crystal & functional & remark & log10 of an upper bound on the high-pressure rate constant in s⁻¹ (200 °C) & log10 of an upper bound on the high-pressure rate constant in s⁻¹ (300 °C) & log10 of an upper bound on the high-pressure rate constant in s⁻¹ (400 °C) \\
\hline
gas-phase reaction B(SiMe3)3 → B(SiMe3)2 + SiMe3 & a collision-limit estimate on CCSD(T)//PBE0-D3(BJ) & not checked against measurements & -17.3 & -10.6 & -5.9 \\
the gas-phase reaction COF2 → CF2 + O & a collision-limit estimate on ωB97M-V//PBE0-D3(BJ) & not checked against measurements & -54.9 & -42.3 & -33.4 \\
gas-phase reaction SeClI → SeCl + I & a collision-limit estimate on CCSD(T)//PBE0-D3(BJ) & not checked against measurements; spin-orbit coupling is treated only roughly & -1.6 & 1.3 & 3.4 \\
gas-phase reaction [In(OMe)]2 → 2 In(OMe) & a collision-limit estimate on CCSD(T)//PBE0-D3(BJ) & not checked against measurements & 0.5 & 3.5 & 5.6 \\